HSE06, with the vacuum from r2SCAN+rVV10 run on GaCl(001) slab [No. 12] finished: ionisation energy by HSE06 = 5.06 eV, electron affinity by HSE06 = 3.80 eV
HSE06, with the vacuum from r2SCAN+rVV10 run on HfW₂O₈(0001) slab [No. 164], against: GaAs finished: ionisation energy by HSE06 = 10.22 eV, electron affinity by HSE06 = 5.02 eV
HSE06, with the vacuum from r2SCAN+rVV10 run on matlockite-type BiOI(001) slab finished: ionisation energy by HSE06 = 6.85 eV, electron affinity by HSE06 at the most stable face = 4.42 eV
HSE06, with the vacuum from r2SCAN+rVV10 run on Tl2Cu2GeS4 [Ccce], (100) surface finished: ionisation energy by HSE06 = 4.21 eV, electron affinity by HSE06 at the most stable face = 2.67 eV
HSE06, with the vacuum from r2SCAN+rVV10 run on PbCu₂GeS₄(0001) slab [No. 152], against: CdTe finished: ionisation energy by HSE06 = 5.12 eV, electron affinity by HSE06 = 3.09 eV
HSE06, with the vacuum from r2SCAN+rVV10 run on PbZr₃Si₄O₁₆(100) slab [No. 115] finished: ionisation energy by HSE06 = 8.97 eV, electron affinity by HSE06 = 5.54 eV
HSE06, with the vacuum from r2SCAN+rVV10 run on CdInIO6 [P321], (10-10) surface finished: ionisation energy by HSE06 = 9.43 eV, electron affinity by HSE06 at the most stable face = 6.45 eV
HSE06, with the vacuum from r2SCAN+rVV10 run on InGaTeO₆(110) slab [No. 102] finished: ionisation energy by HSE06 = 9.09 eV, electron affinity by HSE06 at the most stable face = 6.13 eV
HSE06, with the vacuum from r2SCAN+rVV10 run on SnS₂(0001) slab [No. 166] finished: ionisation energy by HSE06 = 7.22 eV, electron affinity by HSE06 at the most stable face = 5.06 eV; vs experiment: SnS2 (P-3m1): ionisation energy 6.54 eV, electron affinity 4.16 eV (single crystal, 300 K, slight surface contamination, possible band bending, XPS and IPES)
HSE06, with the vacuum from r2SCAN+rVV10 run on PbAs₂O₆(0001) slab [No. 162] finished: ionisation energy by HSE06 = 5.72 eV, electron affinity by HSE06 = 1.87 eV
HSE06, with the vacuum from r2SCAN+rVV10 run on Na2BaSrAs2 [P4/nmm], (001) surface finished: ionisation energy by HSE06 = 2.03 eV, electron affinity by HSE06 = 0.99 eV
HSE06, with the vacuum from r2SCAN+rVV10 run on ilmenite-type ZnSnO₃(112̄0) slab finished: ionisation energy by HSE06 = 8.92 eV, electron affinity by HSE06 = 5.52 eV
HSE06, with the vacuum from r2SCAN+rVV10 run on tetragonal BiOBr(001) slab finished: ionisation energy by HSE06 = 7.57 eV, electron affinity by HSE06 at the most stable face = 4.56 eV; vs experiment: BiOBr (P4/nmm): ionisation energy 5.94 eV (as-prepared powder, UPS)
HSE06, with the vacuum from r2SCAN+rVV10 run on LiReO₂F₄(001) slab [No. 113] finished: ionisation energy by HSE06 = 10.27 eV, electron affinity by HSE06 at the most stable face = 5.09 eV
HSE06, as a correction to r2SCAN+rVV10 run on TlBiCl₆(010) slab [No. 12] finished: ionisation energy by HSE06 = 8.14 eV, electron affinity by HSE06 = 5.87 eV
HSE06, with the vacuum from r2SCAN+rVV10 run on TlCdAsS₃(001) slab [No. 12] finished: ionisation energy by HSE06 = 4.68 eV, electron affinity by HSE06 at the most stable face = 2.64 eV
HSE06, with the vacuum from r2SCAN+rVV10 run on ThO(TeO₃) [No. 14], (100) surface plane finished: ionisation energy by HSE06 = 6.46 eV, electron affinity by HSE06 at the most stable face = 1.22 eV
HSE06, with the vacuum from r2SCAN+rVV10 run on Si₃As₂I₃(0001) slab [No. 147] finished: ionisation energy by HSE06 = 5.78 eV, electron affinity by HSE06 at the most stable face = 3.49 eV
HSE06, with the vacuum from r2SCAN+rVV10 run on ThTeF₂(011) slab [No. 59] finished: ionisation energy by HSE06 = 5.20 eV, electron affinity by HSE06 at the most stable face = 3.08 eV
HSE06, with the vacuum from r2SCAN run on YBi2MnO8 [C2/m], (001) surface finished: ionisation energy by HSE06 = 8.04 eV, electron affinity by HSE06 = 6.60 eV
HSE06, with the vacuum from r2SCAN+rVV10 run on chalcopyrite CuBSe₂(110) slab finished: ionisation energy by HSE06 = 5.37 eV, electron affinity by HSE06 at the most stable face = 3.01 eV
HSE06, with the vacuum from r2SCAN+rVV10 run on CdAlCl4 [P-1], (001) surface finished: ionisation energy by HSE06 = 6.82 eV, electron affinity by HSE06 at the most stable face = 2.99 eV
HSE06, with the vacuum from r2SCAN+rVV10 run on chalcopyrite CuGaS2 [I-42d], (110) surface finished: ionisation energy by HSE06 = 6.00 eV, electron affinity by HSE06 at the most stable face = 3.79 eV
HSE06, with the vacuum from r2SCAN+rVV10 run on InSbO₄(110) slab [No. 113], against: Si finished: ionisation energy by HSE06 = 8.98 eV, electron affinity by HSE06 = 6.35 eV